* orthorhombic CuCoF4 (No. 65), 1 + 1 superlattice: r2SCAN meta-GGA average distance d_avg from Co to the 6 nearest atoms 2.026 angstrom
* orthorhombic PtNiNb (No. 47), 1 + 1 superlattice: WC density of states within about 0.4 eV of the Fermi energy 0.711 states/eV per atom
* orthorhombic Cu2V5Ta5 (No. 47), 1 + 1 superlattice: r2SCAN meta-GGA ΔE_f 0.13 eV per atom
* monoclinic ordered In2Te0.5S0.5 (No. 12), 2 + 2 superlattice: r2SCAN meta-GGA density of states within about 0.4 eV of the Fermi energy 0.285 states/eV per atom
* In8TeSeS2 (Pmm2), 1 + 1 superlattice: r2SCAN meta-GGA ρ_calc 6.111 g/cm^3, avg. NN distance r_NN 2.879 angstrom, a-axis lattice constant 4.128 angstrom, b 6.111 angstrom, c 12.81 angstrom, average distance d_avg from Se to the 6 nearest atoms 2.925 angstrom
* galena (lead sulfide) (No. 225): GAM G_Hill 27.99 GPa, aggregate Young's modulus Y (VRH) 69.87 GPa, C11 100.0 GPa, C12 19.36 GPa, C44 21.84 GPa, ν_VRH 0.248 [measured: shear modulus = 32.6 GPa (galena, 293 K), Young's modulus = 71.5 GPa (galena), C11 = 127 GPa (galena, single crystal, 298 K), C12 = 29.8 GPa (cubic), C44 = 24.8 GPa (cubic), Poisson's ratio = 0.28 (rock salt, ultrasonic sound velocity)]
* orthorhombic InPt5 (No. 65): DFT (PBEsol) ΔE_f -0.24 eV per atom
* orthorhombic PtRuMo2Si2 (No. 26), 1 + 1 superlattice: HSE06 hybrid DFT calculated energy band gap 0.00 eV
* IrRhSi2 (Pmn21), 2 + 2 superlattice: DFT-LDA density of states within about 0.4 eV of the Fermi energy 0.335 states/eV per atom
* Ti6AlSn (P-6m2), 1 + 1 superlattice: SevenNet-0 (machine-learned potential) θ_D from the mean sound velocity 231.3 K
* Rb2CuAuC4 (P4/mmm), 1 + 1 superlattice: PBEsol+D3 ΔE_f 0.45 eV per atom
* monoclinic Ti6GeSb (No. 12), 2 + 2 superlattice: DFT (PBEsol) V/N 16.3 Å3/atom